Simulation summary

Task: estimate the r2SCAN result for the (11-20) surface of Co2Pt2Ni3 (R-3m) (3.9 Å film) (remark: doubtful).
Answer: spin polarisation near the Fermi level -49.28 %

Task: estimate the LDA result for the (11-20) surface of CoPdNi3 (R3m) (3.8 Å thick film) (remark: doubtful).
Answer: spin polarisation near the Fermi level -75.17 %